When cubic lanthanum titanium trioxide in Pm$\bar{3}$m, cubic is calculated with DFT-PBE, the formation energy is -3.17 eV per atom.
When MnNi$_3$Al$_2$Zn$_2$ in P4mm, tetragonal (2 + 2 superlattice) is calculated with DFT (r2SCAN) (remark: doubtful: it includes the strain energy of another functional's geometry), the formation energy is -0.40 eV per atom.
When WReSe$_4$ in P$\bar{6}$m2, hexagonal is calculated with DFT-PBE (remark: doubtful: it includes the strain energy of another functional's geometry), the formation energy is -0.27 eV per atom.
When magnesium metasilicate in C2/m, monoclinic is calculated with DFT-PBE, the formation energy is -2.57 eV per atom. Measurements on MgSiO3 (orthoenstatite, Pbca) find a formation enthalpy of -1546.3 kJ/mol (298 K, calorimetry).